Simulation summary

Q: What does DFT-r2SCAN give for migration of the Na interstitial in NbB2 in P6/mmm, #191 (remark: not checked against measurements; the ideal crystal is unstable in this method)?
A: The migration barrier (within the (001) plane) is 0.85 eV, the migration barrier (in all three dimensions) is 1.54 eV, the solution energy at the highest saddle (against bulk Na) is 12.29 eV, the energy of the true interstitial above the lowest form, where it takes a host atom's site is 0.49 eV and the migration barrier as a true interstitial, never resting on a host atom's site is 0.36 eV.

Task: estimate the DFT-r2SCAN result for migration of the Ga interstitial in NbC in Fm-3m, #225 (remark: not checked against measurements).
Answer: migration barrier (in all three dimensions) 2.55 eV, solution energy at the highest saddle (against bulk Ga) 10.11 eV, energy of the true interstitial above the lowest form, where it takes a host atom's site 0.22 eV and migration barrier as a true interstitial, never resting on a host atom's site 2.33 eV

Q: What does PBEsol on r2SCAN geometries give for W migration by the interstitial mechanism in Nb2N in P-31m (remark: not checked against measurements; a lower path may be missing)?
A: The migration barrier (within the (001) plane) is 2.13 eV and the upper bound on the migration barrier (in all three dimensions) is 2.29 eV.

Q: What does PBEsol on r2SCAN geometries give for Ca diffusion via vacancies in Ti2AlN in P6_3/mmc, #194 (substitutional on the Al site, paired with V_Al) (remark: not checked against measurements; activation energies built on it missed their lab check)?
A: The migration barrier (within the (001) plane) is 0.75 eV and the top of the highest hop in which the guest moves (above the lowest guest-vacancy pair) is 0.75 eV.

Q: What does optB86b-vdW on r2SCAN geometries give for Re diffusion via vacancies in IrAl in Pm-3m, #221 (substitutional on the Ir site, paired with V_Ir) (remark: not checked against measurements; an upper bound; activation energies built on it missed their lab check)?
A: The migration barrier (in all three dimensions) is 5.46 eV and the top of the highest hop in which the guest moves (above the lowest guest-vacancy pair) is 5.10 eV.

Task: estimate the PBEsol on r2SCAN geometries result for Na diffusion via vacancies in Ta2AlC in P6_3/mmc, #194 (substitutional on the Al site, paired with V_Al) (remark: not checked against measurements; activation energies built on it missed their lab check).
Answer: migration barrier (within the (001) plane) 0.84 eV and top of the highest hop in which the guest moves (above the lowest guest-vacancy pair) 0.70 eV

Task: estimate the PBEsol on r2SCAN geometries result for Sb migration by the vacancy mechanism in RhSi in Pnma (on Si's site, paired with a vacancy of Si, axes b < a < c) (remark: not checked against measurements; activation energies built on it missed their lab check).
Answer: migration barrier (along [010]) 1.51 eV, upper bound on the migration barrier (in all three dimensions) 2.97 eV and top of the highest hop in which the guest moves (above the lowest guest-vacancy pair) 1.51 eV

Task: estimate the optB86b-vdW on r2SCAN geometries result for Mo diffusion via vacancies in TiSi2 in Cmcm, #63 (on the Ti site, paired with a V_Ti, axes a < c < b) (remark: not checked against measurements; activation energies built on it missed their lab check).
Answer: migration barrier (along [001]) 5.16 eV, upper bound on the migration barrier (within the (010) plane) 5.28 eV, upper bound on the migration barrier (in all three dimensions) 6.74 eV and top of the highest hop in which the guest moves (above the lowest guest-vacancy pair) 5.16 eV

Q: What does RPBE on r2SCAN geometries give for Ti diffusion via vacancies in V2N in P-31m, #162 (on the V sublattice, in a pair with one V vacancy) (remark: not checked against measurements; a lower path may be missing; activation energies built on it missed their lab check)?
A: The migration barrier (within the (001) plane) is 2.46 eV, the upper bound on the migration barrier (in all three dimensions) is 2.53 eV and the top of the highest hop in which the guest moves (above the lowest guest-vacancy pair) is 2.29 eV.

Q: What does PBEsol on r2SCAN geometries give for Ca migration by the vacancy mechanism in PtAl2 in Fm-3m (on Al's site, paired with a vacancy of Al) (remark: not checked against measurements; activation energies built on it missed their lab check)?
A: The migration barrier (in all three dimensions) is 1.11 eV and the top of the highest hop in which the guest moves (above the lowest guest-vacancy pair) is 1.11 eV.

Task: estimate the DFT-r2SCAN result for Ga diffusion via vacancies in W in Pm-3n, #223 (substitutional on the W site, paired with V_W) (remark: not checked against measurements).
Answer: migration barrier (in all three dimensions) 3.07 eV, top of the highest hop in which the guest moves (above the lowest guest-vacancy pair) 2.01 eV and solute-vacancy binding energy (positive if they attract) 0.30 eV

Task: estimate the PBEsol on r2SCAN geometries result for Si diffusion via vacancies in MoC in P-6m2, #187 (substitutional on the C site, paired with V_C) (remark: not checked against measurements; activation energies built on it missed their lab check).
Answer: migration barrier (within the (001) plane) 2.39 eV, upper bound on the migration barrier (in all three dimensions) 5.32 eV and top of the highest hop in which the guest moves (above the lowest guest-vacancy pair) 1.74 eV

Task: estimate the PBEsol on r2SCAN geometries result for migration of the Os interstitial in Ni3Si in Pm-3m, #221 (remark: not checked against measurements; a lower path may be missing).
Answer: migration barrier (within the (010) plane) 1.25 eV, migration barrier (in all three dimensions) 1.47 eV and solution energy at the highest saddle (against bulk Os) 6.16 eV

Task: estimate the RPBE result for diffusion of the O interstitial or interstitialcy along the (0001) twin boundary in WC-type TaN (remark: not checked against measurements).
Answer: migration barrier (along [11-20]) 4.16 eV, migration barrier (along [-1100]) 4.16 eV, migration barrier in the easiest direction minus the bulk's 0.39 eV and migration barrier in the easiest direction minus the bulk's, plus the segregation energy 0.50 eV

Q: What does PBEsol on r2SCAN geometries give for Al migration by the vacancy mechanism in Ru2Al3 in I4/mmm (self-diffusion) (remark: not checked against measurements; an upper bound; activation energies built on it missed their lab check)?
A: The migration barrier (within the (001) plane) is 0.81 eV and the upper bound on the migration barrier (in all three dimensions) is 3.43 eV.

Q: What does optB86b-vdW on r2SCAN geometries give for migration of the Cd interstitial in Ti2AlC in P6_3/mmc, #194 (remark: not checked against measurements)?
A: The migration barrier (within the (001) plane) is 0.21 eV and the solution energy at the highest saddle (against bulk Cd) is 1.70 eV.